Computed values

Within r2SCAN meta-GGA, intermetallic TiTaPt2 (space group P4/mmm, tetragonal) is found to have a formation energy of -0.80 eV/atom.